Q: What does HSE06 on r²SCAN geometries give for an O atom (bonded to 2 In and 2 Ga; 2.83 Å from the defect) at an O vacancy holding one H (charge -1; as H on metal; the missing O was bonded to 2 In and 1 Zn; nearest metals In at 2.0 Å, In at 2.1 Å, Zn at 2.7 Å, Zn at 3.5 Å and In at 3.6 Å) in a-InGaZnO₄ at a low density of 5.53 g/cm³ (remark: such values missed their lab check; a learned potential made the glass; it may ionize in a larger cell; metals trap two of the electrons, and in HSE06 such forms are almost never as stable as charge +1; the sign means little, as η is near 1)?
A: The ¹⁷O C_Q is -2.51 MHz.

Q: What does r²SCAN give for an O atom (bonded to 1 Ga and 2 Zn; to 1 Ga and 3 Zn without the defect; 3.81 Å from the defect) at an O vacancy holding two H (charge 0; as two H on metals; the missing O was bonded to 1 In, 1 Ga and 2 Zn; nearest metals Ga at 1.8 Å, Zn at 1.8 Å, Zn at 2.5 Å, In at 2.9 Å and Zn at 3.5 Å) in amorphous InGaZnO_x (In/Ga/Zn molar ratio 1/3/6) (remark: such values missed their lab check; a learned potential made the glass; includes a lasting rearrangement of the glass)?
A: The ¹⁷O C_Q is 5.86 MHz and the EFG asymmetry parameter η is 0.46.

Q: What does LAK on r²SCAN geometries give for an O atom (bonded to 3 Ga at 1.87 to 1.91 Å) (the lower in coupling of 2 such) in amorphous Ga₂O₃ (defect-free, melt-quenched sample 4) (remark: such values missed their lab check; a learned potential made the glass)?
A: The ¹⁷O C_Q is 4.76 MHz.

Task: estimate the HSE06 on r²SCAN geometries result for an O atom (bonded to 2 In and 1 Ga at 1.84 to 2.13 Å) in amorphous InGaZnO_x (In/Ga/Zn molar ratio 10/1/1) (defect-free, melt-quenched sample 1) (remark: such values missed their lab check; a learned potential made the glass).
Answer: ¹⁷O C_Q 3.51 MHz